With GGA-PBEsol, we obtain for Rb4Sb3Br3 (Cm) (on the lattice of K4Sb3Br3) a calculated band gap of 0.00 eV.